We ran r2SCAN meta-GGA on an O atom (bonded to 1 Ga and 2 Zn; 2.77 Å from the defect) at an O vacancy holding two H (charge 0; as two H on metals; the missing O was bonded to 3 In and 1 Zn; nearest metals Zn at 1.9 Å, In at 2.2 Å, In at 2.2 Å, In at 2.3 Å and Ga at 3.1 Å) in amorphous InGaZnO4 (cooled at 3 K/ps) (remark: not checked against measurements; a learned potential made the glass; with the core hole its sign may differ) and found that its initial-state O 1s binding-energy shift (relative to its element's mean in the defect-free film) is -0.32 eV and its initial-state O 1s binding-energy shift (relative to the same atom without the defect) is -0.02 eV. We ran HSE06//r2SCAN+rVV10 on the reaction HCl(g) → HCl(surface, split or whole) on OH-terminated α-quartz SiO2(0001) (9.7 geminal OH per nm²) after uptake of 4.2 HCl per nm² (in-plane supercell area: 1.44 nm2) (remark: not checked against measurements) and found that its mean reaction energy (from zero up to this coverage) is -0.19 eV and its mean reaction energy (from 2.8 per nm² up to this coverage) is -0.24 eV. When a B_i center in monoclinic hafnium(IV) oxide (charge -2, spin 1/2, about C1 symmetry, nucleus: Hf with 7 O at 2.05 to 2.24 Å, 4.72 Å from the atom with the most spin) is calculated with HSE06 hybrid DFT (remark: hardly checked against measurements for such a metal; this charge is never the stable one; the orbital term is left out, and may be large; the isotropic part lacks core polarization), the isotropic ¹⁷⁷Hf hyperfine coupling a is 19.9 MHz and the axial ¹⁷⁷Hf hyperfine coupling b (A∥ = a + 2b) is 1.34 MHz.